First-principles data

gaseous ZnEtCl, name: chloro(ethyl)zinc / binary-encounter-Bethe (BEB) theory on Hartree-Fock orbitals with an ωB97M-V threshold (remark: not checked against measurements) / total electron-impact ionization cross section at 12 eV 0.254 Å² / total electron-impact ionization cross section at 15 eV 1.49 Å² / total electron-impact ionization cross section at 20 eV 4.07 Å² / total electron-impact ionization cross section at 30 eV 7.62 Å² / total electron-impact ionization cross section at 50 eV 10.6 Å² / total electron-impact ionization cross section at 70 eV 11.3 Å²
gas-phase reaction Y(SiH3)3 → Y(SiH3)2 + SiH3 / a collision-limit estimate on PBE0-D3(BJ) (remark: not checked against measurements) / log10 of an upper bound on the high-pressure rate constant in s⁻¹ (200 °C) -8.7 / log10 of an upper bound on the high-pressure rate constant in s⁻¹ (300 °C) -4.3 / log10 of an upper bound on the high-pressure rate constant in s⁻¹ (400 °C) -1.2
TiSb2 (I4/mcm), r2SCAN-relaxed structure / r²SCAN / ballistic conductance per area (across the (001) plane) 0.113 ×10¹⁵ S/m² / ballistic conductance per area (across the (100) plane) 0.0941 ×10¹⁵ S/m² / ballistic conductance per area (across the (110) plane) 0.0929 ×10¹⁵ S/m² / ballistic conductance per area (across the (101) plane) 0.108 ×10¹⁵ S/m² / ballistic conductance per area (across the (111) plane) 0.107 ×10¹⁵ S/m²
substrate-free HfO2 film 8 cation layers thick, cut parallel to the (101) plane of the tetragonal P42/nmc crystal, Miller indices based on a 3.6 × 3.6 × 5.2 Å unit cell, relaxed in-plane lattice constants, areas taken before relaxation, unpassivated / PBEsol on r2SCAN+rVV10 geometries (remark: not checked against measurements) / energy of the crystal that it was cut from relative to the bulk monoclinic (P21/c) phase 134.8 meV per cation
am-Ga2O3, O atom (of a hydroxyl; neighbours Ga at 2.01 Å (which has 5 O), Ga at 2.07 Å (5 O); H at 0.974 Å; 0.97 Å from the defect) at interstitial H (charge +1; as a hydroxyl; nearest metals Ga at 2.5 Å, Ga at 2.6 Å, Ga at 2.6 Å, Ga at 3.2 Å and Ga at 3.3 Å) / HSE06 on r2SCAN geometries (remark: such values missed their lab check; a learned potential made the glass) / quadrupole coupling C_Q of ¹⁷O -5.76 MHz / field-gradient asymmetry η 0.24
am-InGaZnO4, O atom (bonded to 4 Zn; 2.00 Å from the defect) at interstitial H (charge +1; as a hydroxyl; nearest metals Zn at 2.3 Å, In at 2.5 Å, Zn at 2.6 Å, Ga at 2.6 Å and Zn at 2.8 Å) / r²SCAN (remark: not checked against measurements; a learned potential made the glass; without the cell's charged background, about 0.2 eV higher per unit of positive charge; with the core hole its sign may differ) / initial-state O 1s binding-energy shift (relative to its element's mean in the defect-free film) 0.25 eV / initial-state O 1s binding-energy shift (relative to the same atom without the defect) 0.14 eV
scission of IrH(PF3)2* into Ir(PF3)2* and H* on the (011) face of IrSi terminated by Si (axes b < a < c) / harmonic transition-state theory on optB88-vdW//rev-vdW-DF2 (remark: the same calculation in rev-vdW-DF2 missed its lab check on barriers) / log10 of the forward rate constant in s⁻¹ (200 °C) 8.8 / log10 of the forward rate constant in s⁻¹ (300 °C) 9.6 / log10 of the forward rate constant in s⁻¹ (400 °C) 10.1 / log10 of the backward rate constant in s⁻¹ (300 °C, per site at unit coverages) 8.5
ZrF(OH)2 + OH dissociation channel of the isolated ZrF(OH)3 molecule / r2SCAN-D4//ωB97X-D3(BJ) (remark: not checked against measurements) / bond dissociation energy at 0 K 5.30 eV
isolated N⁰–Na⁰ atom pair, sign convention: + for a positive Na end, state: lowest found / scalar-relativistic r2SCAN / dipole moment (0.7 Å apart) 6.73 D / dipole moment (0.8 Å apart) 6.64 D / dipole moment (0.9 Å apart) 6.53 D / dipole moment (1 Å apart) 6.35 D / dipole moment (1.1 Å apart) 6.13 D / dipole moment (1.2 Å apart) 5.94 D
B4C (Cm), O replacing C, Wyckoff 2a site, 4-fold coordinated by B, mean neighbour distance 1.56 Å / HSE06 / distance from the O atom to its nearest neighbour, B (charge +2) 1.52 Å / displacement of the O atom from the lattice site (charge +2) 0.24 Å / distance from the O atom to its nearest neighbour, B (charge 0) 1.43 Å / displacement of the O atom from the lattice site (charge 0) 0.67 Å
quartz (SiO2) (P3_221), defect pair of As replacing Si and F replacing O, charge +1, spin 1/2, about C1 symmetry, nucleus: O with 2 Si at 1.61 to 1.63 Å, 3.13 Å from the atom with the most spin / HSE06 (remark: this charge is never the stable one) / net p spin on the atom (in its PAW sphere) 0.006 electrons
Mg/Hf co-substituted wurtzite GaN with cation-site fractions of 8.33% Mg and 8.33% Hf, (0001) layer biaxially strained by -2%, one Ga40Mg4Hf4N48 quasirandom cell, no configurational averaging / LDA (remark: not checked against measurements) / static permittivity perpendicular to c (at fixed strain) 9.70 / static permittivity along c (at fixed strain) 11.54
bare Mo(110), reaction Mo(C6H6)2 → C12H11Mo* + H* (by C-H scission) at a full inhibitor layer of aniline (bound by aniline → C6H6N* + ½ H2; 2.6 per nm²), less one molecule per cell,, 1.54 nm² cell, gas at 10 Pa / transition-state theory on r2SCAN+rVV10 (remark: not checked against measurements; a structure isn't fully relaxed; with estimated vibrations) / log10 of the net rate per site in s⁻¹, ignoring competing reactions (150 °C) 4.2 / log10 of the net rate per site in s⁻¹, ignoring competing reactions (250 °C) 4.2 / log10 of the net rate per site in s⁻¹, ignoring competing reactions (350 °C) 4.1
the first transition state in the aqueous cleavage of the Si-O bond of Si(CH2NH2)(OH)2-OSiH3 (a cluster model of a low-k film or a silane's monolayer) by water, 3 further explicit waters, in pure water, associative path; at this point: Si-O forms and H transfer / ωB97M-V/SMD//B3LYP-D4 / Si-O Wiberg bond order (bond to the leaving group) 0.66 / intrinsic atomic orbital charge on the central Si 1.80 e / intrinsic atomic orbital charge on the leaving O -1.03 e / Si-O Wiberg bond order (forming bond) 0.21
bare (100) face of TiN, reaction [C4H9S]* + RuCp2 → C5H5* + [C4H9S]Ru(C5H5) (RuCp2 = bis(cyclopentadienyl)ruthenium) at a full inhibitor layer of butanethiol (bound by BuSH → C4H9S* + ½ H2; 5.6 per nm²), less one molecule per cell,, supercell area of 1.78 nm² / rev-vdW-DF2//r2SCAN+rVV10 (remark: not checked against measurements; from a constrained structure, not a true saddle; the reference layer relaxed to a lower form) / transition-state energy (relative to the separated reactants) 4.26 eV / activation barrier (from the adsorbed state) 4.72 eV
isolated He⁰–Ta⁰ atom pair, spin-polarized (unrestricted), lowest state found / scalar-relativistic r2SCAN / expectation value of S² (0.1 Å apart) 8.77 / expectation value of S² (0.125 Å apart) 8.77 / expectation value of S² (0.15 Å apart) 8.77 / expectation value of S² (0.2 Å apart) 8.76 / expectation value of S² (0.25 Å apart) 8.76 / expectation value of S² (0.3 Å apart) 8.76